| crystal | space group | system | theory | remark | result |
|---|---|---|---|---|---|
| La3IrPd2Sn3 intermetallic | P-62m | (10-10) surface plane, film thickness 19.6 Å | PET-OMat-S (machine-learned potential) | - | surface energy γ 0.84 J/m^2 |
| SrAuZn2Ge (strontium gold zinc germanide) | Fmm2 | - | rev-vdW-DF2+U | - | density of electronic states g(E) within roughly 0.4 eV on either side of the Fermi level 0.317 states/eV per atom |
| Ti2Ir3Sn2 intermetallic | R3m | (11-20) surface plane, film thickness 6.6 Å | r²SCAN | - | density of electronic states g(E) within roughly 0.2 eV on either side of the Fermi level 0.496 states/eV per atom |
| 8H-ZnS | P63mc | V substituting for Zn (site 2 of 4), 1 in 24 | r²SCAN | - | net magnetic moment of the simulation cell (spin only) 3 μ_B; largest on-site spin moment 2.389 μ_B |
| V3Se4 | C2/m | - | SCAN | - | density of electronic states g(E) within roughly 0.4 eV on either side of the Fermi level 0.426 states/eV per atom; spin polarization near EF 14.44 %; largest on-site spin moment 2.248 μ_B |
| Ru5Ni3 intermetallic | P3m1 | (11-20) surface plane, film thickness 4.0 Å | SevenNet-l3i5 (machine-learned potential) | - | surface energy γ 2.35 J/m^2 |
| LaRuSn intermetallic | C2/m | (001) surface plane, film thickness 5.0 Å | HSE06 | doubtful | conduction band minimum below the vacuum level 2.63 eV |
| YAlSi | P-62m | (10-10) surface, 18.1 Å film | HSE06 | - | theoretical bandgap 0.00 eV |
| MgCdPt4Ga2 intermetallic | Cmmm | - | PBEsol | - | formation energy -0.57 eV atom⁻¹ |
| CaYSc2Se4 (calcium yttrium scandium selenide) | P2/m | calcium-site zirconium (Zr_Ca), sublattice concentration 1/4 | PET-MAD-S 1.6 (machine-learned potential) | - | energy of substitution 1.79 eV |
| La8Al2Ge | C2/m | - | HSE06 | - | theoretical bandgap 0.00 eV |
| Ca2SnGeSe4 | P2/m | neutral Li interstitial, 32-atom cell, from the pure elements | PBEsol | - | E_f 0.13 eV |
| TaNi5 intermetallic | C2/m | (100) surface plane, film thickness 15.2 Å | r²SCAN | - | density of electronic states g(E) within roughly 0.2 eV on either side of the Fermi level 0.875 states/eV per atom |
| Zr2N2Se | P63/mmc | nitrogen-site germanium (Ge_N), sublattice concentration 1/16 | PBEsol | - | energy of substitution 6.18 eV |
| Hf7NbRh2Zn2 intermetallic | Cm | short dopant–dopant distance | PBEsol | doubtful | pair interaction energy E_int (negative values indicate attraction) -0.109 eV |
| Tl2VF6 (thallium vanadium fluoride) | Fm-3m | - | PET-OMat-S (machine-learned potential) | - | average volume per atom 18.8 Å³ per atom |